{"formula": "ScCu4Sn", "sg": "No. 216", "xc": "r²SCAN", "theoretical band gap [eV]": 0.00}